Computed values

formula, symmetry, functional, bulk modulus B [GPa]
hexagonal BaAlGa3O7, No. 173, MACE-MPA-0 (machine-learned potential), 131
monoclinic CoPTe, No. 14, PET-OMat-S (machine-learned potential), 115
orthorhombic Sc8Si4CN, No. 65, MACE-MPA-0 (machine-learned potential), 102
orthorhombic Fr8HfZrTe8, No. 38, PET-MAD-S 1.6 (machine-learned potential), 10
rhombohedral Rb4STe, No. 166, r²SCAN, 15
orthorhombic MgZnGeO4, No. 74, SevenNet-l3i5 (machine-learned potential), 161
orthorhombic Ga2Al2PAs3, No. 25, PET-OMat-S (machine-learned potential), 67
TaNb2WC4, R3m, PET-OMat-S (machine-learned potential), 306